Computed values

Within PET-OMAD-S+D3(BJ) (machine-learned potential), ordered InSe₀.₅S₀.₅ (P6̄m2) (remark: without LO-TO splitting) is found to have a highest Γ-point phonon frequency of 284 cm^-1.
C₇H₇BrN₂S (P1̄) (external pressure of 2 GPa) was studied in r²SCAN+D3(BJ) (remark: doubtful), where its mh* (harmonic average over directions) equals 2.250 m_0.